HSE06 hybrid DFT predicts that the (10-10) surface of HgS (P63mc) (3.7 Å film) has a calculated minimum direct band gap of 1.452 eV. In the lab, bulk HgS (cinnabar (alpha), P3121) shows a band gap of 2.1 eV (direct).

HSE03 gives the (11-20) facet of Cd<sub>2</sub>HgS<sub>2</sub>Te (No. 156) (film thickness 4.3 Å) a calculated minimum direct band gap of 2.483 eV.